DFT results

Hf₄TaN₄ in I4/m; optB88-vdW; density of states within about 0.2 eV of the Fermi energy 0.295 states/eV per atom
ordered Si₂.₅Sn₁.₅C in Cm, under an applied pressure of 10 GPa; PBEsol; density of states within about 0.2 eV of the Fermi energy 0.201 states/eV per atom